DFT results

* Si(111)-H (one H per top Si atom) with Cl substituted for H at 5.2 nm⁻², one impact of a neutral 50 eV Ar atom, incident along the normal, aimed at a point 0.1 Å from the highest Si atom, on a line that passes 0.10 Å from H 1.5 Å above the top and 0.10 Å from Si at the top, slab at 0 K, at the moment of the greatest force on the projectile: r2SCAN molecular dynamics (remark: one trajectory, not a mean) force on the bombarding species 28.1 eV/Å, distance r from the incident particle to the nearest H atom 1.12 angstrom, projectile position along the inward surface normal, with the highest host atom as zero -1.98 angstrom, projectile's kinetic energy 32.85 eV